DFT (PBE) predicts that ζ′-Ag2Ga ((0001) in-plane biaxial strain of +0.5%) has a strain normal to the (0001) plane of -0.369 %.